PtPd3S4 (Fmmm, orthorhombic)
functional: PET-OMat-S (machine-learned potential)
shear modulus (VRH average): 23.79 GPa
VRH-averaged elastic modulus E: 66.08 GPa
highest phonon frequency at q = 0 for the cell used in the calculation: 406.4 1/cm
excess enthalpy over a mechanical mixture of P42/mmc PtS and P42/mmc PdS: -1.133 meV atom⁻¹
ν (Hill average): 0.389
longitudinal sound speed in the polycrystalline material: 4.342 km s⁻¹

Ti2ZrHf2N5 (Imm2, orthorhombic), (010) face, 6.6 Å film
functional: r2SCAN+rVV10
D(E) averaged from about 0.2 eV below to about 0.2 eV above E_F: 0.392 states/eV per atom